Calculated properties

At the rev-vdW-DF2 level, SiBr3 adsorbate on Mo5Si3(110), Si-terminated shows a d(Br_ads–Mo_surf), shortest of 2.64 Å, a minimum Si-Si bond length between adsorbate and surface of 2.51 Å and a longest bromine-silicon bond length in the adsorbate of 2.73 Å.

At the HSE06 on r2SCAN geometries level, a single interstitial Rh atom in a-ZrO2 (net charge +1, Fermi energy at midgap, cell average over ground-state sites) (remark: not checked against measurements; a learned potential made the glass) shows a solution energy relative to a free Rh atom of -3.39 eV.

At the rev-vdW-DF2 level, the band of the bend of SiH bonded to three Si (4 modes per cell) at the reacting site after the step O-H* + O-MoO2Cl* → (O)2MoO2* + HCl (earlier: MoO2Cl2 binds at O-H and loses Cl as HCl) on dimerized Si(100)-(2×1) slab with one Si–OH and one Si–H bond per dimer (all Si–OH on the same side of the row) (1.2 nm² supercell) (remark: not checked against measurements; the product may have lower forms) shows an out-of-plane IR intensity per cell of 0.7 km/mol.

At the hybrid DFT (HSE06) level, Hf-site Sr neighboring Hf-site Ta in monoclinic HfO2 [#14] (charge -2, spin 1/2, about C1 symmetry, nucleus: Hf with 7 O at 2.05 to 2.23 Å, 3.4 Å from the atom with the most spin) (remark: hardly checked against measurements for such a metal; the isotropic part lacks core polarization) shows a ¹⁷⁷Hf principal hyperfine coupling constant (smallest in magnitude) of 18.3 MHz, a ¹⁷⁷Hf A-tensor eigenvalue of intermediate magnitude of 19.0 MHz and a ¹⁷⁷Hf A-tensor eigenvalue of largest magnitude of 19.5 MHz.

At the rev-vdW-DF2 level, HCOOH adsorbed on Ru(0001) precovered with 2,3-dimethylbutadiene at 1.3 molecules per nm² (1.59 nm² cell, dmbd: 2,3-dimethylbutadiene) (remark: this method missed its lab check on clean surfaces; the clean surface's cell may differ in width) shows a coverage-induced change in adsorption energy from the clean surface (positive if weaker) of 0.02 eV.

According to rev-vdW-DF2//r2SCAN+rVV10, the ligand transfer F* + SiI4 → I* + SiFI3, which hands I to a top Hf atom (originally bonded to 6 F) on HfF4(100) (surface unit cell of 1.52 nm²) (remark: not checked against measurements) has a pre-reaction adsorption energy, negative for a bound state of -0.49 eV, a reaction energy with products still adsorbed, relative to the separated reactants of -0.33 eV and a reaction energy from the separated reactants to the separated products, in the surface's lowest form found of -0.08 eV.

According to r2SCAN-D4/SMD//B3LYP-D4 with no outer waters and a literature proton hydration energy, the formation of neutral [Bi(C6H5O7)(H2O)4] plus H2O and H⁺ from the [Bi(C6H6O7)(H2O)5]⁺ cation in water (ligand, in any protonation state: citrate) (remark: the same calculation in ωB97M-V/SMD missed its lab check; the method's mean absolute error on like measurements is 4.0 log units) has an acidity constant pK_a at 25 °C of -3.0.

According to transition-state theory with Eckart tunneling on ωB97M-V//ωB97X-D3(BJ), the gas-phase ligand-exchange reaction Rh(CH2CHCH2)3 + TiCl4 → Rh(CH2CHCH2)2Cl + Ti(CH2CHCH2)Cl3 (remark: not checked against measurements; part of the path wasn't followed, so the barrier may be higher; a lower saddle may exist) has a log10 of the ratio of reaction rate to collision rate at 100 °C in the high-pressure limit of -14.1, a log10 of the ratio of reaction rate to collision rate at 200 °C in the high-pressure limit of -12.5, a log10 of the ratio of reaction rate to collision rate at 300 °C in the high-pressure limit of -11.5 and a log10 of the ratio of reaction rate to collision rate at 400 °C in the high-pressure limit of -10.7.

At the r2SCAN+rVV10 level, a shorted capacitor of polar (Pca21) Hf0.5Zr0.5O2 (111) between Pt(111) electrodes (6 cation planes thick, ordered alloy, fcc Pt strained to fit the film, abrupt single-domain model, polarization counted from cubic fluorite, with 1/2 O removed and 1/2 N added for each outermost cation at its top interface, polarized toward the top interface, planes counted from the interface that the polarization points away from) (remark: not checked against measurements; an electrode reconstructed) shows an out-of-plane component of the cation–anion relative polar displacement for cation layer 1 of 0.12 Å, an out-of-plane component of the cation–anion relative polar displacement for cation layer 2 of 0.16 Å, an out-of-plane component of the cation–anion relative polar displacement for cation layer 3 of 0.16 Å, an out-of-plane component of the cation–anion relative polar displacement for cation layer 4 of 0.16 Å and an out-of-plane component of the cation–anion relative polar displacement for cation layer 5 of 0.16 Å.

At the DFT (r2SCAN) level, interstitial nickel at the basal 90° Shockley partial with an silicon core in SiC [#186] (4H polytype, Burgers vector 1/3⟨1-100⟩, line along ⟨11-20⟩, glide plane (0001), core structure: glide set, with the single-period reconstruction, one defect per 12.3 Å of line) shows a distance between nickel and its closest atom in the bulk, charge 0 of 1.98 Å, a Löwdin atomic charge on Ni in the bulk (q = 0) of 0.68 e and a relaxation volume in the bulk, charge state 0 of 8.6 Å3.

According to rev-vdW-DF2//r2SCAN+rVV10, RuO4 adsorbed on Ge(100)-(2×1), with one Cl on each dimer atom (coverage 0.78 per nm², reacted: 2 of its O on 1 Ge, 1 of its O on 2 Ge, inserted into a surface bond, and in the surface 2 Ge-Ge bonds opened) (remark: not checked against measurements; other products may be lower) has a reactive adsorption energy from the gas (negative if exothermic) of -1.47 eV.

According to r2SCAN + transition-state theory with a kT/h prefactor, a Si dangling bond (backed by two Si and one Ge, a model of the Pb1 centre) near the interface of SiO2/Si0.5Ge0.5(001) strained to Si (1.0 Å into the Si0.5Ge0.5 from interface 1, total charge -1, reaction: Si-H + H in a bond of the channel → bare Si + H2) (remark: one path at one site in one model; the bonds that change differ from those named; the same calculation in HSE06 missed its lab check) has a log10(k_f/s⁻¹) with zero-point energy correction at 125 °C of 0.2 and a log10(k_f/s⁻¹) with zero-point energy correction at 400 °C of 5.6.

According to DFT (r2SCAN), Al3Sc [Pm-3m] (L12 structure, under a constant hydrostatic pressure of 4 GPa, in tension along [100], other stresses relaxed, stress and strain counted from the hydrostatic state) (remark: past the first instability in r2SCAN) has a spacing of the Al-Al neighbours stretched most by the load at 15% strain in tension of 3.041 Å, a spacing of the Al-Al neighbours stretched most by the load at 17.5% strain in tension of 3.075 Å, a spacing of the Al-Al neighbours stretched most by the load at 20% strain in tension of 3.111 Å, a spacing of the Al-Al neighbours stretched most by the load at 22.5% strain in tension of 3.148 Å, a spacing of the Al-Al neighbours stretched most by the load at 25% strain in tension of 3.185 Å and a spacing of the Al-Al neighbours stretched most by the load at 27.5% strain in tension of 3.221 Å.

According to r2SCAN on r2SCAN+rVV10 geometries, a surface Zr atom (bonded to 6 O, and to N of the adsorbate; 1.1 Å below the adsorbate-free surface's top heavy atom) beside intact adsorbed HNMe2 on bare (-111) surface of monoclinic ZrO2 (adsorbed at a surface density of 0.75 × 10¹⁴ per cm²) has a net Bader charge of the zirconium atom in the ground state of 2.64 e and a Bader charge on Zr in the core-hole state, including the charge of the hole of 2.67 e.

According to r2SCAN+rVV10, initially bare tetragonal SrTiO3(001), TiO2-ended, after adsorbing 5.0 HF per nm² (1.21 nm² cell) (remark: a rebuilt layer, which a real surface needn't reach) has an initial-state mean Bader charge of the surface titanium atoms that go on to bond 2 added F of 2.29 e, a Q_Bader (mean, after modification) of surface Ti bonded to 2 added F of 2.36 e, a mean d(Ti–O) of intact back bonds, pre-modification, surface Ti receiving 2 added F of 1.926 Å and a mean Ti–O back-bond length after modification, intact back bonds of surface Ti bonded to 2 added F of 1.920 Å.

At the hybrid DFT (HSE06) level, Al-site Hg in AlN (charge +1, spin 1, about Cs symmetry, nucleus: Hg with 4 N at 2.11 to 2.26 Å, part of the defect, 2.26 Å from the atom with the most spin) shows a ∫(ρ↑ − ρ↓) dV over the atom's Voronoi cell of 0.174 electrons, a local s-channel spin population (PAW-sphere projection) of -0.040 electrons, an atomic p spin population ρ_p (PAW sphere) of 0.069 electrons and a d-orbital spin population in the atom's PAW sphere of 0.149 electrons.

According to r2SCAN+rVV10, a shorted capacitor of polar (Pca21) Hf0.5Zr0.5O2 (001) between Ti-ended TiN(111) electrodes (8 cation planes thick, ordered alloy, rock-salt TiN strained to fit the film, abrupt single-domain model, polarization counted from cubic fluorite, with V in place of all the outermost cations and 1/2 O added for each outermost cation at its top interface, polarized toward the top interface) (remark: not checked against measurements) has an out-of-plane zero-field polarization of the structure at the film center, relative to cubic fluorite of 62.6 μC cm⁻², an out-of-plane strain at the film centre with respect to bulk constrained to the same in-plane lattice of -0.3 % and a bulk ⟨Δz⟩ (mean out-of-plane polar cation–anion offset) of 0.29 Å.

At the HISS level, substitutional Si on an Hf site near the amorphous HfO2/amorphous InGaZn4O7 interface (1.0 Å into the amorphous HfO2 from interface 1, at a site bonded to 7 O, Fermi level at the VBM of amorphous InGaZn4O7, against Si and hcp Hf) (remark: one site in one model; includes a wider rearrangement of the stack; a hybrid's energy for a metal is a doubtful reference; not checked against measurements) shows a formation energy of the defect with charge q = 0 of 2.23 eV.

According to ωB97M-V//r2SCAN+rVV10, the ligand transfer F* + AlCl(CH3)2 → CH3* + AlFCl(CH3), which hands CH3 to a top Sc atom (originally bonded to 5 F; already with 1 CH3 in place of as many F) on fivefold-coordinated site on ScF3(100) (surface unit cell of 1.62 nm²) (remark: r2SCAN+rVV10 missed its lab check on barriers; a higher saddle may lie on the way; a lower path may exist; other bonds change too; the product has a lower form) has a largest cumulative energy rise from any state to a later one on the reaction and desorption pathway of 4.20 eV.

According to PBEsol ΔSCF on r2SCAN+rVV10 geometries, a Co atom (bonded to 3 C, and to 2 Si and 2 Ni of the surface) of intact adsorbed CoCp(CO)2 on pristine (010) facet of Pnma NiSi (smallest lattice constant b) (adsorbed at a surface density of 0.89 × 10¹⁴ per cm²) (remark: its lab check passed, but had no case like this; the thin slab distorts; the surface is metastable, as it has a lower form; partly dissociated, with a bond stretched by over 18%; its calibration, in a metal, may not carry over; less sure for a transition metal in a compound) has a binding energy of the Co 2p3/2 photoemission line (zero at the Fermi level, calibrated using one measured line) of 779.01 eV.

At the DD-PBE0 level, an O vacancy holding one H in amorphous In2O3 (in cells of 150 atoms) (mean over sites) (remark: a learned potential made the glass; not checked against measurements) shows a H incorporation energy per atom in the vacancy, referenced to H2 gas, charge 0 when empty and +1 when filled, Fermi level at the CBM (negative is favorable) of -0.61 eV and a H incorporation energy per atom in the vacancy, referenced to H2 gas, charge +2 when empty and +1 when filled, Fermi level at the CBM (negative is favorable) of 0.25 eV.

According to HSE06 on r2SCAN+rVV10 cells, organosilicate glass (SiCOH) with one methyl group to three Si (remark: the glass is a bond-switching model) has a calculated E_g (tail states included) of 7.25 eV.

At the DFT (r2SCAN) level, an In atom (bonded to 5 O; to 6 O without the defect; 2.40 Å from the defect) at an O vacancy (charge +2; the missing O was bonded to 2 In, 1 Ga and 1 Zn; nearest metals Zn at 2.3 Å, Ga at 2.3 Å, In at 2.4 Å, In at 2.4 Å and Zn at 3.7 Å) in amorphous InGaZnO4 generated with a cooling rate of 3 K/ps (remark: not checked against measurements; a learned potential made the glass; without the cell's charged background, about 0.2 eV higher per unit of positive charge; with the core hole its sign may differ) shows an In 1s binding energy shift in the initial-state approximation, relative to the In mean in the pristine film of -0.13 eV and a defect-induced initial-state shift in the In 1s binding energy of the same atom of 0.15 eV.

At the r2SCAN-D4//ωB97X-D3(BJ) level, the gas-phase ligand exchange RuH(O)F3 + BH3 → RuH2(O)F2 + BH2F (remark: not checked against measurements; a species has a lower, rearranged form) shows an enthalpy of activation at 298 K (singlet pathway, from separated reactants) of -15.8 kJ/mol.

According to harmonic transition-state theory on rev-vdW-DF2, the reaction Hf(N(CH3)2)3(Cp)* → Hf(CH3NCH2)(N(CH3)2)2(Cp)* + H* on Si-terminated HfSi(210) (axes b < c < a) (remark: this method missed its lab check on barriers; DFT didn't follow the whole path) has a log10(k_1/s⁻¹), forward step, T = 200 °C of 4.5, a log10(k_1/s⁻¹), forward step, T = 300 °C of 5.8, a log10(k_1/s⁻¹), forward step, T = 400 °C of 6.7, a common logarithm of the rate constant of the back reaction in s⁻¹ per site, at 300 °C and unit coverages of 2.9 and a log10 of the fraction of gas-phase collisions with the surface that lead to reaction at 300 °C of -1.3.

At the DFT (r2SCAN) level, layered hexagonal Al0.75Sc0.25N alloyed with Mg and Ti (8.33% and 8.33% of the cation sublattice, respectively), flat layers imposed (cell and ions relaxed to zero stress, single Al28Sc12Ti4Mg4N48 SQS cell) (remark: not checked against measurements) shows an energy difference from the wurtzite phase, E − E_wurtzite of 55.0 meV per formula unit.

According to DD-r2SCAN, Al-site La neighboring Al-site Zn in corundum (Al2O3) (lowest formation energy configuration for each q) (remark: the supercell may bias an open shell's anisotropy; not checked against measurements) has a minimum principal component of the elastic dipole tensor for q = 0 (positive = expansive) of 28.5 eV, a median of the three elastic dipole tensor eigenvalues for the defect with charge 0 (positive when the crystal tends to expand) of 39.4 eV and an elastic dipole tensor, max. principal value (q = 0, > 0 for expansion) of 48.8 eV.

According to r2SCAN with semicore states, an O atom (bonded to 4 In at 2.19 to 2.36 Å) in amorphous In-Ga oxide (In:Ga = 3:1) (defect-free, quenched sample 6) (remark: such values missed their lab check; a learned potential made the glass) has a C_Q (e²qQ/h) of ¹⁷O of -2.73 MHz.

At the DFT (r2SCAN) level, C diffusion along the Σ9 (111)/(-1-15)[1-10] asymmetric tilt grain boundary in fcc Cu (remark: this method missed its lab check; metastable, as the host can rebuild around the defect) shows an energy difference between interstitial C and the most stable state of C there of 0.00 eV.

According to CCSD(T)//ωB97X-D3(BJ), the gas-phase ligand exchange HfF4 + SiCl4 → HfClF3 + SiCl3F (remark: not checked against measurements; part of the path wasn't followed, so the barrier may be higher; its basis overbinds saddles with such heavy atoms, so the barrier is probably too low) has a 298 K enthalpy of the transition structure on the singlet PES relative to infinitely separated reactants of 43.3 kJ/mol.

According to HSE06 on r2SCAN geometries, a Zn atom (bonded to 4 O; 3.12 Å from the defect) at interstitial H (charge -1; as H on metal; nearest metals Ga at 1.6 Å, Zn at 1.9 Å, Zn at 3.1 Å, In at 3.2 Å and In at 3.3 Å) in amorphous In-Ga-Zn oxide (In:Ga:Zn = 2:1:3) (remark: such values missed their lab check; a learned potential made the glass; usually not the lowest form at this charge; includes a lasting rearrangement of the glass) has a nuclear quadrupole coupling constant C_Q of ⁶⁷Zn of 20.6 MHz.

At the HSE06 on r2SCAN geometries level, an O vacancy holding one H (charge 0; as H on metal; the missing O was bonded to 2 In and 1 Ga; nearest metals In at 2.1 Å, Ga at 2.2 Å, In at 2.4 Å, Zn at 3.8 Å and In at 3.9 Å) in amorphous multicomponent oxide with In, Ga and Zn cations in a mole ratio of 10:1:1 (remark: not checked against measurements; a learned potential made the glass; it may ionize in a larger cell; this form is never the stable one in HSE06) shows a root-mean-square width of the entire electron spin resonance spectrum arising from indium, gallium and hydrogen hyperfine interactions of 545.5 mT, a standard deviation σ of the entire In, Ga and H hyperfine pattern in ESR after removing the nucleus with the largest contribution of 24.6 mT and a spin participation ratio (as a fraction of a cell of about 180 atoms) of 0.029.